Computed values

Co₄SO₇ [No. 119]; PBE+U; magnetization M 0.0 μB/atom
Hf2VCN2 [P3m1]; PBE; mass per unit volume 11.29 g cm⁻³; avg. NN distance r_NN 2.181 Å; lattice parameter a 3.174 Å; c-axis lattice parameter 7.552 Å; average nearest-neighbor distance at the 6-coordinate Hf site 2.249 Å
Co₇PtPd₆ [No. 123], pressurized to 12 GPa; vdW-DF2; calculated band-gap energy 0.0 eV
Mn₂PtNi₅ [No. 65]; PBE; magnetization M 1.2 μB/atom
Na3SI [Pm-3m], started as R32; PBEsol; energy difference ΔE with respect to the Pm3̄m phase 0.00 meV per atom
WHfC₂ [No. 166]; PET-OMat-S (machine-learned potential); atomic volume 11 Å^3/atom
rock salt CuO; MS2; electronic density of states near the Fermi level (within about 0.2 eV) 0.746 states/eV per atom; mean Fermi velocity ⟨v_F⟩ 4.610 10⁵ m/s
Cd2ZnTe3 [Cmc21]; PBEsol; electron band mass 0.07 mₑ
α-Ti₃C₂Si, -3% (0001) biaxial strain; CHGNet 0.3.0 (machine-learned potential); energy relative to the unstrained structure 15.76 meV per atom; mean in-plane stress (negative in compression) -7.519 GPa
Cu₃In [No. 164], pressurized to 6 GPa; LDA; atomic volume 13 Å^3/atom
MnFeGa₄O₈ [No. 216], -3.6% uniaxial deformation along [110], cell otherwise fixed; PBEsol (remark: not the ground state); avg. NN distance r_NN 1.970 Å; shortest O–neighbor distance in the first coordination shell 1.957 Å; largest O–ligand distance in the first coordination shell 2.004 Å
ordered Mg₀.₅Hg₀.₅O [No. 38]; PBE; mass per unit volume 7.999 g cm⁻³; avg. NN distance r_NN 2.165 Å; lattice parameter a 4.346 Å; b 4.385 Å; c-axis lattice parameter 16.79 Å; average nearest-neighbor distance at the 6-coordinate Hg site 2.520 Å